Computed values

CaAl$_2$Te$_4$ (I422, #97) / PBEsol / effective mass of electrons 0.27 m_0